First-principles data

crystal, system, functional, remark, IIR lost per cell (one line of equal height) [km/mol]
β-Si3N4(0001) with surface densities of 6.0 nm⁻² for NH2 and 6.0 nm⁻² for NH, "loss peak (mostly the scissor of NH2 bonded to Hf and Si) in the infrared difference spectrum (after less before, reacting groups only, field normal to the surface, 20 cm-1 line width) of the step N-HfCl2(NH2)* + NH3 → N-HfCl(NH2)2* + HCl (earlier: HfCl4 binds at N-H and loses Cl as HCl, then NH3 replaces the grafted group's Cl with NH2, releasing HCl), cell area 1.5 nm²", r2SCAN+rVV10, not checked against measurements; the product may have lower forms, 12
(101) surface of α-cristobalite SiO2 with 4.9 Q³ silanols/nm², "loss peak (mostly the O-H stretch of OH bonded to Hf and Si) in the infrared difference spectrum (after less before, reacting groups only, field normal to the surface, 20 cm-1 line width) of the step Hf-O-H* + GaMe3 → Hf-O-GaMe2* + CH4 (earlier: HfCl4 binds at O-H and loses Cl as HCl, then H2O replaces the grafted group's Cl with OH, releasing HCl (three times)), cell area 1.6 nm²", r2SCAN+rVV10, not checked against measurements; the product may have lower forms, 14